| compound | symmetry | theory | remark | result |
|---|---|---|---|---|
| cubic SrO (100)/monoclinic TaON (100) | - | r²SCAN+rVV10 | - | work of separation 1.03 J/m²; shortest distance across 2.51 Å; interface dipole -1.69 eV |
| R3m InSe(0001) on P4/nmm NdOCl(001) | - | r²SCAN+rVV10 | - | work of separation 0.192 J/m²; shortest distance across 3.52 Å; interface dipole -0.0349 eV |
| rhombohedral Al2O3 (0001)/trigonal CaMg2Sb2 (0001) | - | r²SCAN+rVV10 | - | work of separation 2.36 J/m²; shortest distance across 2.21 Å; interface dipole -1.28 eV |
| Cd0.75Zn0.25Se/ZnTe0.625Se0.375 heterojunction (substrate: Cd0.75Zn0.25Se(001)) | - | HSE06 + spin-orbit coupling | - | electron barrier from the first layer into the second 0.879 eV; hole barrier from the first layer into the second -0.632 eV; calculated first layer's gap 1.54 eV; calculated second layer's gap 1.78 eV |
| body-centered cubic Mo (100) deposited on hexagonal GaN (10-10) | - | r²SCAN+rVV10 with HSE06 band edges | this method failed a lab check: a barrier's change between two metals on one substrate | electron barrier 1.16 eV; hole barrier 2.04 eV |
| hexagonal NbN (10-10)/face-centered cubic Pd (100) | - | r²SCAN+rVV10 | - | work of separation 2.72 J/m²; shortest distance across 2.03 Å; contact potential 0.356 eV |
| H-phase Ti2AlN (0001)/rhombohedral ZnSnO3 (11-20) | - | r²SCAN+rVV10 | - | shortest distance across 1.96 Å; interface dipole -0.290 eV |
| monolayer MoO3 stacked on monolayer InSe | - | HSE06 with r²SCAN's spin-orbit shift | unreliable, as it has next to no gap | calculated lower sheet's gap 2.39 eV; calculated upper sheet's gap 3.04 eV |
| cubic SrCl2 (110) on monoclinic LaNbO4 (110) | - | r²SCAN+rVV10 with HSE06 band edges | - | valence offset (film less substrate) -0.640 eV; conduction offset (film less substrate) 0.746 eV |
| cubic SrTl (111)/cubic LaB6 (111) | - | r²SCAN+rVV10 | - | work of separation 1.46 J/m²; shortest distance across 2.52 Å; contact potential -0.434 eV |
| Cu host with I solute at T = 550 K | - | r2SCAN | - | free energy of segregation to grain boundaries -1.29 eV; segregation energy at the deepest site -1.49 eV; volume added per dissolved atom 16.4 Å³ |
| hexagonal TaHfC2 | #194 | r2SCAN | - | net moment 0.00 μB per atom |
| NaCl-type NaI (110)/orthorhombic CsS (011) | - | r²SCAN+rVV10 | - | work of separation 0.252 J/m²; shortest distance across 2.87 Å; interface dipole 1.19 eV |
| hexagonal Ta5N6 (10-10)/A15 W (100) | - | r²SCAN+rVV10 | - | work of separation 5.41 J/m²; shortest distance across 2.20 Å; contact potential -1.16 eV |
| trigonal La2O3 (0001)/grossite CaAl4O7 (100) | - | r²SCAN+rVV10 | - | work of separation 1.44 J/m²; shortest distance across 1.78 Å; interface dipole 0.158 eV |
| rhombohedral PdCoO2 (01-15) deposited on orthorhombic PtO2 (110) | - | r²SCAN+rVV10 with HSE06 band edges | this method failed a lab check: a barrier's change between two metals on one substrate | electron barrier 0.929 eV; hole barrier 1.18 eV |
| rhombohedral Ga7InHg4O16 | #166 | HSE06 | - | calculated band gap 2.08 eV |
| tetragonal Zr2GaInTe2 | #115 | r2SCAN | - | shear modulus 53 GPa; Young's modulus 133 GPa |
| Fm-3m LiI(110) on I4/mcm SrS2(112), fit 2 | - | r²SCAN+rVV10 | - | work of separation 0.894 J/m²; shortest distance across 2.37 Å; interface dipole 0.651 eV |
| rhombohedral Al2O3 (0001)/trigonal PtS2 (0001) | - | r²SCAN+rVV10 | - | work of separation 0.483 J/m²; shortest distance across 2.61 Å; interface dipole 0.574 eV |
| hexagonal WS2 (0001) on orthorhombic Ca2SnO4 (010) | - | r²SCAN+rVV10 with HSE06 band edges | - | valence offset (film less substrate) 0.954 eV; conduction offset (film less substrate) -2.02 eV |
| β-TeO3 (11-20)/cubic SrZrO3 (110) | - | r²SCAN+rVV10 | - | work of separation 2.36 J/m²; shortest distance across 1.88 Å; interface dipole 3.30 eV |
| tetragonal NbP (101)/skutterudite CoSb3 (110) | - | r²SCAN+rVV10 | - | shortest distance across 2.19 Å; interface dipole 0.0281 eV |
| Pnma GdScO3(100) on P21/c La2Si2O7(011) | - | r²SCAN+rVV10 | - | work of separation 1.50 J/m²; shortest distance across 2.20 Å; interface dipole 3.19 eV |
| cubic PbS (100)/tetragonal AlInAs2 (100) [zincblende (110)], lattice match 4 | - | r²SCAN+rVV10 | - | work of separation 0.629 J/m²; shortest distance across 2.27 Å; interface dipole -1.31 eV |
| rhombohedral CdCl2 (0001) on rhombohedral Bi2Te3 (0001) | - | r²SCAN+rVV10 with HSE06 band edges | - | valence offset (film less substrate) -3.41 eV; conduction offset (film less substrate) 1.19 eV |
| monolayer phosphorene stacked on monolayer MoTeS | - | HSE06 with r²SCAN's spin-orbit shift | - | calculated lower sheet's gap 1.49 eV; calculated upper sheet's gap 1.55 eV |
| LiTaO3 (10−10) (lithium niobate type)/Ni (001) interface | - | r²SCAN+rVV10 | this method failed a lab check: a work of adhesion's change between two substrates | work of separation 1.50 J/m²; work of adhesion (at most twice the metal's surface energy) 1.50 J/m²; contact angle 119 degrees |
| L12 ThRh3 (110)/cubic CaS (100), lattice match 2 | - | r²SCAN+rVV10 | - | shortest distance across 2.33 Å; interface dipole 1.28 eV |
| trigonal TiTe2 (0001) deposited on rhombohedral YOF (0001) | - | r²SCAN+rVV10 with HSE06 band edges | this method failed a lab check: a barrier's change between two metals on one substrate | electron barrier 4.35 eV; hole barrier 2.31 eV |
| cubic TiN (100)/rhombohedral SrSn2As2 (0001) | - | r²SCAN+rVV10 | - | work of separation 0.577 J/m²; shortest distance across 3.02 Å; contact potential -0.931 eV |
| BAs (110)–Re interface | - | r²SCAN with HSE06 band edges | this method failed a lab check: a barrier's change between two contacts on one III–V crystal; this method failed a lab check: a barrier's change between two nitrides or other such compounds on Si or Ge | electron barrier 1.27 eV; hole barrier 0.491 eV |